Y2AlN3 (yttrium aluminum nitride) (space group No. 71), +1.6% biaxial strain in the (010) plane
functional: HISS
calculated band gap: 2.16 eV

Sc4SiSe3 (space group No. 139), -1% uniaxial strain along [100]
functional: HSE06
density of states within about 0.2 eV of the Fermi level: 0.313 states/eV per atom
energy relative to the unstrained cell: 1.329 meV/atom
uniaxial stress, positive in tension: -2.151 GPa

intermetallic IrNiCu (space group No. 156)
functional: MVS
density of states within about 0.2 eV of the Fermi level: 0.831 states/eV per atom
mean Fermi velocity: 4.015 10⁵ m/s
spin polarisation near the Fermi level: -60.04 %
largest spin moment on one atom: 0.794 μB

B20 PtAl (space group No. 198), +1.6% biaxial strain in the (111) plane
functional: EAM (force field)
energy relative to the unstrained cell: 2.273 meV/atom
mean in-plane stress, positive in tension: 1.440 GPa